Within r2SCAN+D3(BJ)-ATM, Ba4N2HBr (R-3m) is found to have an electron effective mass m* of 0.73 m_e. In4SeS3 (P1) was studied in r2SCAN+D3(BJ), where its electron effective mass m* equals 0.30 m_e. CuNb2O6 (copper(II) niobate) (P-1) was studied in r2SCAN meta-GGA (remark: not the ground state; doubtful), where its electron effective mass m* equals 2.29 m_e. A two-dimensional (2D) nanosheet of LiH2N (C2/c) (layer count 3) was studied in HSE06+D3, where its electron effective mass m* equals 0.64 m_e. Within r2SCAN+rVV10, MgSc2MnO6 (R-3) (remark: doubtful) is found to have an electron effective mass m* of 2.22 m_e. Within rVV10, a two-dimensional (2D) nanosheet of Mo2W3S6Se4 (Cm) (layer count 2) (remark: doubtful) is found to have an electron effective mass m* of 0.46 m_e. Within r2SCAN+rVV10, Sn2O3 (ditin trioxide) (R-3) is found to have an electron effective mass m* of 0.94 m_e. Ga2AlInP3As (Pm) was studied in mBEEF, where its electron effective mass m* equals 0.12 m_e. In3Al5Se8 (Cm) was studied in rev-vdW-DF2 (remark: doubtful), where its electron effective mass m* equals 0.51 m_e. RhLiRb2Br6 (P-3m1) was studied in r2SCAN meta-GGA, where its electron effective mass m* equals 1.10 m_e. Within optB88-vdW, a two-dimensional (2D) nanosheet of BiInS (C2/m) (1 monolayer) is found to have an electron effective mass m* of 0.22 m_e. Within HSE06 hybrid DFT, Ga4Se3STe2 (Cm) is found to have an electron effective mass m* of 0.38 m_e. Within r2SCAN meta-GGA, Bi2Si2O7 (C2/m) is found to have an electron effective mass m* of 0.71 m_e. Within r2SCAN meta-GGA, Bi2Au3K2Fr (R-3m) is found to have an electron effective mass m* of 0.23 m_e. CaLaGaS4 (P21/m) was studied in WC, where its electron effective mass m* equals 0.51 m_e. ZrSnO3 (R-3) was studied in rVV10, where its electron effective mass m* equals 1.07 m_e. As3PSe6 (Cm) was studied in rev-vdW-DF2 (remark: doubtful), where its electron effective mass m* equals 0.11 m_e. Within DFT-LDA, BaSbO3 (C2/m) (remark: doubtful) is found to have an electron effective mass m* of 0.26 m_e. As3SeS2Cl3 (R3) was studied in rVV10, where its electron effective mass m* equals 0.43 m_e. Within DFT (PBEsol), KH2MnPO5 (Pmn2_1) (remark: not the ground state; doubtful: two programs disagree under PBEsol) is found to have an electron effective mass m* of 4.15 m_e. Within SCAN, Be6NiO8 (Fm-3m) is found to have an electron effective mass m* of 0.87 m_e. Al5InGa6O18 (P1) was studied in DFT (PBEsol), where its electron effective mass m* equals 0.42 m_e. Within HSE06+D3, a two-dimensional (2D) nanosheet of Pt3HfS8 (C2/m) (layer count 2) is found to have an electron effective mass m* of 0.31 m_e. Within r2SCAN meta-GGA, PtNi2F8 (C2/m) (remark: not the ground state; doubtful) is found to have an electron effective mass m* of 1.94 m_e. Within WC, Mg2AlIn3Te8 (C2) is found to have an electron effective mass m* of 0.14 m_e. In the lab, CuI (cubic (Td)) shows an electron mass of 0.3 m_e (single crystal). β-copper monoiodide (P-3m1) was studied in v2-sregTM, where its electron effective mass m* equals 0.24 m_e. InScY2N4 (Pmm2) was studied in DFT (PBEsol), where its electron effective mass m* equals 0.25 m_e. Within HSE06 hybrid DFT, PbLi2S2Se (Cmc2_1) (remark: doubtful) is found to have an electron effective mass m* of 0.77 m_e. BaNa4As2 (R-3m) was studied in HSEsol, where its electron effective mass m* equals 0.11 m_e. A two-dimensional (2D) nanosheet of SnGeO3 (P2_1/c) (layer count 2) was studied in rVV10, where its electron effective mass m* equals 0.71 m_e. Within r2SCAN meta-GGA, GaIn3Sr2O8 (R-3m) is found to have an electron effective mass m* of 0.30 m_e. Within r2SCAN meta-GGA, AgLa3O6 (P2/m) (remark: doubtful) is found to have an electron effective mass m* of 1.59 m_e.